r²SCAN run on Zr2VGaN [Cmc21] finished: average distance d_avg from V to the 2 nearest atoms = 2.060 Å